| Crystal | Symmetry | Case | Theory | Remark | Fermi contact term of the ¹¹⁹Sn hyperfine interaction [MHz] | ¹¹⁹Sn dipolar hyperfine coupling T (A∥ = a_iso + 2T) [MHz] |
|---|---|---|---|---|---|---|
| rutile SnO2 | No. 136 | tantalum-aluminum pair (Ta_Sn–Al_Sn), charge +1, spin 1/2, about Cs symmetry, nucleus: Sn with 6 O at 2.03 to 2.25 Å, 2.25 Å from the atom with the most spin | PBEsol on HSE06 geometries | the isotropic part lacks core polarization | 128 | 3.80 |